formula, space group, system, expt., functional, result
FeO₄P(102) surface, Pbca, -, -, r²SCAN+U, ionization potential 7.95 eV
Zr2Tc3Si4, P21/c, -, -, DFT-r2SCAN, net magnetic moment μ 0.00 μB/atom
AlB2-type MnB2, P6/mmm, -, formation enthalpy = -94.14 kJ/mol (298 K), DFT-r2SCAN, ΔH_f -0.34 eV per atom
AlPSZn, R3m, -, -, DFT-r2SCAN, volume per atom 20.1 Å3/atom
CdV₂O₄ (cadmium vanadium oxide), Fd3̄m, (111) facet, -, DFT-r2SCAN, surface formation energy 1.41 J m⁻²
Bi₁₆CrTi₁₅O₅₆ (bismuth chromium titanium oxide), P1̄, -, -, DFT-r2SCAN, ΔH_f -2.35 eV per atom
BaN₂Si, Cmce, -, -, r²SCAN+rVV10, volumetric mass density 5.33 g/cm^3; energy above the lowest-energy combination of other phases -134 meV atom⁻¹; cohesive energy 5.61 eV per atom
Sc4CoZn3, P4/mmm, -, -, DFT-r2SCAN, largest site-resolved magnetic moment 1.43 Bohr magnetons; magnetization 0.00 T; absolute spin polarisation at the Fermi level 0.00 %; min(E_non-FM) − E_FM -5 meV per magnetic atom